Calculated properties

formula  system  method  nearest-neighbour O_ads–Rh_surf distance [Å]  nearest-neighbour C_ads–Rh_surf distance [Å]  longest oxygen-carbon bond length in the adsorbate [Å]  O–H bond length in the adsorbate [Å]
COOH on F-precovered Rh(111) (9.9 F/nm²)  in-plane cell area 1.01 nm²  rev-vdW-DF2  2.11  2.01  1.28  1.04